Simulation summary

GaAl2InO6 [R3], +0.75% [1-100]/[0001] shear strain | PET-OMat-S (machine-learned potential) | energy relative to the unstrained cell: 0.143 meV/atom | shear stress: 0.612 GPa
MgZn5O6 [P3m1], +3% biaxial strain in the (10-10) plane, other dimensions held | GGA-PBEsol | energy relative to the unstrained cell: 18.83 meV/atom | mean in-plane stress, positive in tension: 8.251 GPa